Simulation summary

At the r2SCAN+rVV10 level, MgCoGe (space group P4/nmm) shows a cell volume per atom of 15.0 Å³ per atom.